| Crystal | Space group | System | Method | Density of states within about 0.2 eV of the Fermi energy [states/eV per atom] |
|---|---|---|---|---|
| BaIrPtS<sub>6</sub> | P312 | - | PBEsol | 0.893 |
| Sn<sub>3</sub>Bi<sub>4</sub> | P-43m | at a pressure of 2 GPa | optB88-vdW | 0.180 |